We ran HSE06@PBE on Mg3CdZn2O6 [#156] and found that its theoretical smallest direct gap is 3.261 eV.
When PbBi2Te4 [#119] is calculated with AM05, the volume is 36 Å³/atom.
In experiments on CsF (Fm-3m), the shear modulus is 9.61 GPa (NaCl structure, polycrystal, 298 K, Voigt-Reuss-Hill average of single-crystal constants, from single-crystal elastic constants), the Young's modulus is 25.41 GPa (NaCl structure, polycrystal, 298 K, Voigt-Reuss-Hill average of single-crystal constants, from single-crystal elastic constants), the C11 is 44.06 GPa (NaCl structure, single crystal, 298 K, adiabatic, ultrasonic), the C12 is 13.8 GPa (NaCl structure, single crystal, 298 K, adiabatic, ultrasonic) and the C44 is 8 GPa (rocksalt, 298 K, room-temperature data). When B1 CsF is calculated with PBEsol, the shear modulus (Hill average) is 10.95 GPa, the Young's modulus (Hill average) is 28.81 GPa, the elastic constant C11 is 50.46 GPa, the elastic constant C12 is 13.89 GPa and the elastic constant C44 is 7.66 GPa.
When PbTiO3 [P4mm] (+1.2% biaxial strain in the (100) plane) is calculated with WC, the energy relative to the unstrained cell is 2.036 meV/atom and the mean in-plane stress, positive in tension is 2.178 GPa.
We ran PBEsol on Sc3Ga2N5 [#139] (using the Sc3Al2N5 cell parameters) and found that its mean distance to the nearest neighbour is 2.133 Å and its mean distance from the Ga site to its 6 nearest neighbours is 2.163 Å.
We ran PET-OMat-S+D3(BJ) (machine-learned potential) on MgPbN2 [R-3m] and found that its formation energy is 0.1 eV/atom.
When AlNbO4 [#65] (+3% [001] uniaxial strain, lateral dimensions fixed) is calculated with LDA, the theoretical smallest direct gap is 1.510 eV.
When CoAgCu2 [C2/m] (+1% biaxial strain in the (001) plane) is calculated with PBEsol, the density of states within about 0.2 eV of the Fermi level is 0.939 states/eV per atom, the mean Fermi velocity is 2.783 10⁵ m/s, the spin polarisation near the Fermi level is -63.83 % and the largest spin moment on one atom is 1.588 μB.